Computed values

compound; space group; case; functional; remark; result
B/La co-doped zinc-blende AlN (4.17% B and 4.17% La, as fractions of cation sites); -; σ = 0, single SQS configuration, Al₄₄B₂La₂N₄₈; LDA; the same calculation in HSE06 missed its lab check; calculated band gap (counting any defect levels) 2.61 eV
gas-phase protolysis WH2Cp2 + (CH3)2NNH2 → WH(CH3N(CH3)NH)Cp2 + H2; -; -; ωB97X-D3(BJ); -; "interatomic distance R(W-N) of the newly created bond in the first product 2.04 Å; first-product Mayer bond order for the newly created W–N bond 0.98; Hirshfeld charge q(W) in the first product 0.31 e; internuclear distance R(H–H) of the bond created in the second product 0.76 Å; order of the new H–H bond in the second reaction product from Mayer analysis 1.00"
amorphous indium gallium zinc oxide with an atomic ratio of In:Ga:Zn = 1:3:6; -; "O atom (bonded to 1 In, 1 Ga and 1 Zn; 2.74 Å from the defect) at an O vacancy holding two H (charge +2; as one H on metal and a hydroxyl; the missing O was bonded to 1 Ga and 3 Zn; nearest metals Ga at 1.6 Å, Zn at 2.1 Å, Zn at 2.1 Å, Zn at 2.6 Å and In at 3.4 Å)"; HSE06 on r2SCAN geometries; "such values missed their lab check; a learned potential made the glass"; C_Q (e²qQ/h) of ¹⁷O 5.22 MHz
interstitial O near the a-HfO₂/a-InGaZnO₄ interface; -; in a-InGaZnO₄ 0.7 Å from interface 2, nearest neighbours 1 Hf + 1 In + 1 O when q = +1, 2 Hf + 1 In when q = -2; HSE06; "one site in one model; a metastable level; the glass itself may hold the carrier; the defect moves or rebonds away from this site; this method missed its lab check; includes rebonding"; "energy of the vertical -2 → -1 charge transition level measured from the valence band edge of amorphous InGaZnO₄ 0.87 eV; relaxation energy after the vertical transition from charge -2 to -1 1.29 eV; ΔQ (-1/-2) 8.0 amu^½ Å"
hexagonal gallium nitride; -; Au at an interstitial site, charge 0, spin 1/2, about C1 symmetry, nucleus: Au with 2 N at 1.99 to 2.04 Å and 5 Ga at 2.29 to 2.69 Å, part of the defect, 2.29 Å from the atom with the most spin; r2SCAN on HSE06 geometries; transition-metal guests' couplings missed their lab check; "A_iso(¹⁹⁷Au) 14.5 MHz; ¹⁹⁷Au hyperfine anisotropy parameter (A_∥ − a_iso)/2 0.70 MHz"
dimolybdenum carbide; No. 60; Bi diffusion via vacancies, Mo-site substitution plus Mo vacancy, a < c < b cell convention; PBEsol on r2SCAN geometries; "not checked against measurements; the host rearranges differently round the pair and the lone vacancy"; vacancy–solute binding energy, positive for attraction 2.78 eV
rhodium metal; No. 225; atomic carbon adsorbed on the (111) surface, vicinal (332) face without reconstruction, 12.3 Å terraces separated by close-packed B ledges (triangular microfacets), one C per 8.0 Å of ledge, occupying an hcp hollow at the centre of the terrace and bonding to 3 terrace Rh; PBEsol; converged only to about 0.04 eV; ΔΦ relative to the clean surface 0.14 eV
Ga₂O₃ in the amorphous phase; -; "O atom (bonded to 3 Ga; 3.67 Å from the defect) at interstitial H (charge +1; as a hydroxyl; nearest metals Ga at 2.5 Å, Ga at 2.5 Å, Ga at 2.7 Å, Ga at 2.9 Å and Ga at 3.1 Å)"; LAK on r2SCAN geometries; "such values missed their lab check; a learned potential made the glass"; C_Q (e²qQ/h) of ¹⁷O 5.37 MHz
a-C:H network whose H atomic fraction is 36% (represented by C₉₆H₅₄); -; reaction C=C + HBr → C(Br)-CH of one molecule with one C=C bond, at one 1.34 Å bond picked for a low transition state, with the attacked C bonded to 3 C, and the double bond's other C to 1 H and 2 C at angles of 119° and 126° to the bond; r2SCAN+rVV10; "this method missed its lab check on reaction energies; the glass is a bond-switching model"; "change in Gibbs free energy on reaction at 1 bar per gaseous species and 25 °C 0.00 eV; change in Gibbs free energy on reaction at 1 bar per gaseous species and 400 °C 0.62 eV; change in Gibbs free energy on reaction at 1 bar per gaseous species and 900 °C 1.43 eV"
H at an O vacancy near the interface of a HfO₂/SiO₂ stack on Si(001); -; a-SiO₂, 0.1 Å from interface 1 = upper Si(001) surface in contact with SiO₂; r²SCAN; "one site in one model; shallow levels aren't counted"; "equilibrium trap charge state with E_F at E_v of Si 1 e; stable defect charge at the n-type limit of the Si gap (E_F = E_CBM) -1 e"
solid Fe(C13H12O) (C13H12O has SMILES [O-]C(CC[c-]1cccc1)=C1C=CC=C1); -; molecular solid, P21/c, 4 f.u. per primitive cell; rev-vdW-DF2; "this method missed its lab check on differences between like compounds; this functional's sublimation energies depend on the pseudopotentials"; "energy of sublimation in the static-lattice approximation 113.3 kJ/mol; latent heat of sublimation at 298 K, estimated by subtracting 2RT from the static energy 108.4 kJ/mol; E(unrelaxed isolated molecule) − E(crystal per molecule) 115.3 kJ/mol; molecular relaxation energy (gas-phase minimum minus isolated molecule at its crystal geometry) -2.0 kJ/mol"
the reaction HCl* → Cl* + H* on Si-terminated NiSi2(111) precovered with 5.2 Cl per nm²; -; 1.15 nm² cell; RPBE//rev-vdW-DF2; not checked against measurements; energy change of the surface reaction, each species adsorbed on its own -0.85 eV
O vacancy in the near-interface region of amorphous HfO₂ on a single WSe₂ layer; -; a-HfO₂ side, 5.2 Å from interface 1, site with 4 Hf nearest neighbors; TASK; "one site in one model; a metastable level in HSE06; the same calculation in HSE06 missed its lab check"; trap level E_t(+1/0) measured from E_V of the WSe₂ monolayer 1.40 eV
an O vacancy near the interface of orthorhombic HfO2(100) on amorphous SiO2; -; 5.8 Å into the orthorhombic HfO2 from interface 1, total charge 0, reaction: among the atoms of the O vacancy + H2, a step that breaks Hf-H and forms Hf-H and Hf-H; r²SCAN; "one path at one site in one model; not checked against measurements"; final-state energy relative to the isolated neutral site and gas-phase H₂ -1.34 eV
SiH₂I₂(ads) → SiHI₂(ads) + H(ads) on Si-terminated NbSi₂(10-12), N(CH₃)₂-precovered at 3.9 nm⁻²; -; in-plane cell area 1.53 nm²; rev-vdW-DF2; "not checked against measurements; an adsorbed state may be short-lived; it may split as it lands; the surface itself rearranges; a bond is so stretched that an adsorbate may be little more than its pieces; the layer rearranges into a higher form than its reference, and a lower one may exist"; energy change of the surface reaction, each species adsorbed on its own -0.65 eV
gaseous TiCl(NMe2)2; -; name: chlorobis(dimethylamido)titanium; binary-encounter-Bethe (BEB) theory on G0W0 levels//ωB97X-D3(BJ); not checked against measurements; "rate coefficient for ionization by electron impact (Maxwell–Boltzmann distribution, k_BT_e = 2 eV) 9.3e-16 m³/s; rate coefficient for ionization by electron impact (Maxwell–Boltzmann distribution, k_BT_e = 3 eV) 6.3e-15 m³/s; rate coefficient for ionization by electron impact (Maxwell–Boltzmann distribution, k_BT_e = 5 eV) 3.7e-14 m³/s; rate coefficient for ionization by electron impact (Maxwell–Boltzmann distribution, k_BT_e = 10 eV) 1.8e-13 m³/s"
monoclinic hafnia; No. 14; S-La pair (S_{O}–La_{Hf}), charge 0, spin 1/2, on the O site with 3 Hf at a mean 2.08 Å, about C1 symmetry, nucleus: O with 3 Hf at 2.10 to 2.15 Å, 2.55 Å from the atom with the most spin; r2SCAN on HSE06 geometries; "this charge is never the stable one; in a test radical the isotropic part was over 25% off the all-electron value"; "isotropic hyperfine parameter a for ¹⁷O -12.5 MHz; ¹⁷O anisotropic HFCC A_aniso (A∥ = A_iso + 2A_aniso) -7.64 MHz"
N on Si's site with added H near the interface of SiO2 on Si0.75Ge0.25(001) strained to Si; -; within Si₀.₇₅Ge₀.₂₅, 2.4 Å from interface no. 1; r²SCAN; "one site in one model; includes a wider rearrangement of the stack; not checked against measurements"; "binding energy E_b referenced to an isolated H atom, positive for a bound state, with the defect charge unchanged at +1 2.48 eV; binding energy E_b referenced to an isolated H atom, positive for a bound state, with the defect charge unchanged at 0 2.58 eV; binding energy E_b referenced to an isolated H atom, positive for a bound state, with the defect charge unchanged at -1 2.47 eV; binding energy relative to an isolated H atom (positive if bound) with the Fermi level at the valence band maximum of Si₀.₇₅Ge₀.₂₅ 2.58 eV; binding energy with respect to free atomic hydrogen for a mid-gap Fermi level in Si₀.₇₅Ge₀.₂₅ (positive means favourable) 2.58 eV; BE w.r.t. free H atom (positive = bound, E_F at Si₀.₇₅Ge₀.₂₅ CB edge) 2.47 eV"
reactant complex (RC) of the protolysis Si(OCH₃)₂(OH)₂(g) + H₂O(g) → Si(OCH₃)(OH)₃(g) + CH₃OH(g); -; singlet spin state; PBE0-D3(BJ)//ωB97X-D3(BJ); not checked against measurements; relative enthalpy at 298 K (vs. separated reactants) -32.2 kJ/mol
NiSi; Pnma; randomly placed Sb atoms on Si sites, 12.0 per 100 lattice sites, or 24% of the Si sites; LDA on PBEsol geometries; a cell changed shape, which a film might not allow; Fermi-level DOS per atom 0.38 states/(eV atom)
tetragonal (P42/nmc) Hf0.75Zr0.25O2 with Sc on 12.5% of the cation sites and compensating vacancies on 3.12% of the O sites; -; stress-free, one quasi-random Hf21Zr7Sc4O62 cell; HSE06 on r2SCAN+rVV10 geometries; the same calculation in r2SCAN+rVV10 missed its lab check; energy relative to the polar orthorhombic Pca2_1 phase 14.7 meV per formula unit
gallium zinc oxide (amorphous, 2 Ga per 1 Zn); -; Ga atom (bonded to 5 O at 1.86 to 2.03 Å), melt-quench model no. 4, without defects; r2SCAN with semicore states; "such values missed their lab check; a learned potential made the glass"; ⁷¹Ga C_Q -8.7 MHz
layered hexagonal (held flat) AlN with Mg on 25% of the cation sites and Hf on 25% of the cation sites, with the dopants filling adjacent basal planes in turn; -; stress-free, Al24Mg12Hf12N48 cell; HSE06 on r2SCAN+rVV10 geometries; not checked against measurements; energy relative to the wurtzite phase 7.9 meV per formula unit
ordered InAs₀.₂₅P₀.₇₅; No. 215; Au at an interstitial site, alloy with ordered site occupancies; r2SCAN+rVV10 with HSE06 band edges + a hydrogenic model with r2SCAN's band mass; "a lower state may be missing; spin-orbit coupling matters here, and is left out; less sure for a partly filled d or f shell"; "transition level ε(+/0) measured from the VBM 1.14 eV; transition level ε(+/0) measured down from the CBM 0.01 eV"
Al₂SiO₅ glass; -; reaction Al-O + NH3 → Al-NH2 + H-O of one molecule with one Al-O bond, one typical bond, r = 1.8 Å, θ(Al–O–Al) = 123°/127° to it, nearest neighbors of attacked Al: 4 O, of leaving O: 3 Al; r2SCAN+rVV10; "not checked against measurements; a learned potential made the glass; other bonds change too; the search is unsure in glasses with a metal"; relative energy ΔE of the reactant complex (free gas + empty glass = 0) 2.01 eV
diniobium nitride; No. 162; Clᵢ diffusion, Cl on the N site with that N atom displaced, slowest direction, along [001]; r2SCAN+rVV10 + harmonic transition-state theory on rescaled r2SCAN geometries and vibrations; "not checked against measurements; the lowest interstitial has a host atom off its site, which may take a high barrier to reach; in the undisturbed crystal it would dissolve less, bind to vacancies more strongly and perhaps move faster; the small cell strains the saddle, raising its energy; most of the impurity would be trapped at vacancies, so a measured diffusivity would be lower; reaching this path from the most stable site may cost more"; "common logarithm of the diffusion constant in m² s⁻¹ at 100 °C -44.0; common logarithm of the diffusion constant in m² s⁻¹ at 400 °C -27.4; common logarithm of the diffusion constant in m² s⁻¹ at 800 °C -19.7; apparent activation energy of the diffusion coefficient at 400 °C 2.76 eV; log₁₀ of the diffusivity prefactor in m²/s at 400 °C -6.7"
tantalum hemicarbide; No. 164; Ir at the Ta position; r²SCAN; not checked against measurements; Ir impurity formation energy, referenced to bulk Ir and bulk Ta 2.03 eV
amorphous SiO₂ surface bearing 4.1 OH per square nanometre; -; etch step (*O)2SiF2 + HF(g) + NH3(g) → (*O)SiF3 + *OH + NH3(g) (HF breaking the Si-O back bond, with NH3 as the proton's relay), four-coordinate silicon site, initial bond distances 1.58 and 1.58 Å to fluorine, 1.59 and 1.61 Å to oxygen, 1.45 nm² cell; RPBE//r2SCAN+rVV10; "not checked against measurements; a proton is already shared or passed in the adsorbed state; one patch of a glass that a learned potential made; one site of one small amorphous model; the reference surface relaxed to a lower form; the surface is metastable, as it has a lower form"; pre-reaction coadsorption energy of both molecules, negative when bound -0.98 eV
2H-tungsten diselenide; -; vacancy-Cl pair (V_{W}–Cl_{Se}), 2H polytype, at the measured lattice, charge 0, C1 but nearly Cs symmetry, atom: the defect's Cl, with 2 W as neighbours; HSE06; the ground state's spin is unsure; Einstein frequency along the stiffest axis (all other atoms fixed) 293 1/cm
4H-silicon carbide; -; vanadium at the Si position complexed with Mg at the Si position, 4H polytype, charge +1, spin 1, on the hexagonal site of Si and the quasi-cubic site of Si, about Cs symmetry, nucleus: Si with 4 C at 1.85 to 1.88 Å, 1.85 Å from the atom with the most spin, mean of 2 alike; PBEsol on HSE06 geometries; -; net unpaired spin inside the atomic Voronoi polyhedron 0.008 electrons
Sn_2 on Si(111):CH₃, one CH₃ per outermost Si atom; -; most stable configuration found, no reaction with the surface; PBEsol; "the same calculation in r2SCAN+rVV10 missed its lab check; the program warned about an electronic state"; E_b/n relative to isolated gas-phase atoms (positive = bound) 1.49 eV
atom of phosphorus in place of silicon at the coincidence boundary between (0001)-oriented titanium and the Si-terminated (111) face of CoSi₂; -; 1 solute per 0.86 nm², 7:12 surface unit cell match, twist angle 10.9°, Ti strain -2.2% and -2.2%; r²SCAN; "this method missed its lab check; an idealized interface, with no sites tried inside the Ti; the partner has distorted; the fracture surfaces are metastable; the host has moments that may be an artifact; the interface was relaxed in a higher electronic state; the conductor would break within itself first"; "Rice-Wang strengthening energy per solute atom (positive = strengthening, negative = embrittling), solute remaining on the Ti surface -0.06 eV; ΔW_sep (solute on the Ti fracture surface) -0.01 J/m²"